First-principles data

At the HISS level, the (001) surface of cubic europium platinum germanide (EuPtGe) in P213 (9.7 Å thin film) (remark: doubtful: the cells may differ in a second way, such as a distortion that only some of them made, so their differences needn't come from the stated change) shows a vacuum work function of 3.8 eV.
At the HSEsol level, tetragonal magnesium lanthanum ruthenium germanide (MgLaRu2Ge2) in P4mm shows a D(E) averaged from about 0.4 eV below to about 0.4 eV above E_F of 0.311 states/eV per atom.
According to LDA, the (111) surface of cubic CuSn2 intermetallic in Fm-3m (7.4 Å thin film) has a vacuum work function of 4.3 eV.
According to LDA, a (010) film of MoRuNi (about 8 Å thick (on the ordered crystal's own axes), with Cu for the outermost Ni) has a vacuum work function of 4.9 eV.
According to LAK, the (10-10) surface of hexagonal cesium magnesium bromide (CsMgBr3) in P63/mmc (6.5 Å thin film) (remark: doubtful: it includes the strain energy of another functional's geometry) has a surface energy σ of 0.1 J m-2.
According to WC, Pd at the Cu position in orthorhombic calcium copper oxide (CaCu2O3) in Pmmn (1 out of 16) (remark: doubtful: it includes the strain energy of another functional's geometry) has a substitution energy E_sub of 0.4 eV.
At the AM05 level, a neutral vacancy on the Zn sublattice in triclinic zinc titanium oxide (ZnTiO3) in P-1 (30-atom supercell, referenced to the pure elements) (remark: doubtful: it includes the strain energy of another functional's geometry) shows a formation energy E_f of 5.8 eV.
According to optB88-vdW, tetragonal ScRhIn5 intermetallic in P4/mmm has a D(E) averaged from about 0.4 eV below to about 0.4 eV above E_F of 0.370 states/eV per atom.
At the PBEsol level, Mo at the Nb position in monoclinic bismuth niobium oxide (BiNbO4) in C2/c (1 out of 4) shows a calculated widest gap in the density of states around E_F of 1.639 eV and a calculated occupied-unoccupied gap of 0.212 eV. As measured, undoped BiNbO4 (phase not stated) has a band gap of 2.6 eV.
At the HSE06 level, the (100) surface of monoclinic Pd4AgSn intermetallic in C2/m (4.2 Å thin film) shows a calculated VBM–CBM gap of 0.0 eV.
According to MS-B86bl, K substituting for La in LaCo2BP in I4mm (1 in 5) has a D(E) averaged from about 0.4 eV below to about 0.4 eV above E_F of 0.502 states/eV per atom.
According to r2SCAN+rVV10, Pt at the Zr position in 1T-ZrTe2 (1 out of 9) (remark: doubtful) has a D(E) averaged from about 0.4 eV below to about 0.4 eV above E_F of 0.271 states/eV per atom.